HSE06 run on cubic Sc3InN4 [Pm-3m], -1% strain applied along the [111] axis finished: computed minimum vertical band gap = 1.722 eV
DD-RSH-CAM run on M'-LuTaO4 [P2/c], biaxial ε∥ = -1.2%, (100) plane finished: computed minimum vertical band gap = 7.220 eV